| Compound | Space group | System | Method | Remark | Result | lab value |
|---|---|---|---|---|---|---|
| monoclinic Co5Ni | P2/m, No. 10 | (001) biaxial strain, ε = +1.5% | DFT (LDA) | - | density of states within about 0.2 eV of the Fermi energy 1.139 states/eV per atom; spin polarisation in the vicinity of the Fermi level -70.77 %; largest local magnetic moment (spin contribution) 1.644 μB | - |
| trigonal BAlN2 | P3m1, No. 156 | - | DFT-PBEsol | - | average volume per atom 8.2 A^3/atom | - |
| orthorhombic NbCl5 | Immm, No. 71 | - | PBE+D3(BJ) | - | theoretical band gap 0.00 eV | NbCl5 (C2/m): band gap = 2.7 eV |
| trigonal Ga3AlN3Sb | P3m1, No. 156 | (0001)-plane biaxial strain: +3%, cell clamped out of plane | rev-vdW-DF2 | - | strain energy 23.49 meV atom⁻¹; average of the two in-plane principal stresses (tension taken as positive) 7.780 GPa | - |
| orthorhombic CuNiF4 | Cmmm, No. 65 | -3% uniaxial strain parallel to [100] | DFT-PBE | doubtful | maximum distance from F to its first-shell neighbors 2.112 Å; mean ε_trans 0.743 % | - |
| trigonal LaYO3 | P-3m1, No. 164 | (0001) biaxial strain, ε = -1.6% | PET-OMAD-S (machine-learned potential) | doubtful: it relaxed to a cell whose proportions differ from the given one's by over 8% | strain energy 2.586 meV atom⁻¹; average of the two in-plane principal stresses (tension taken as positive) 2.984 GPa | - |
| tetragonal Ba2Pd4PAs3 | P4mm, No. 99 | (110)-plane biaxial strain: +2%, cell clamped out of plane | DFT-PBE | doubtful | density of states within about 0.2 eV of the Fermi energy 0.378 states/eV per atom; strain energy 6.066 meV atom⁻¹ | - |
| trigonal In2SSe2 | P3m1, No. 156 | at 1.5 gigapascals | PBE+D3(BJ) | - | volumetric change -3.667 % | - |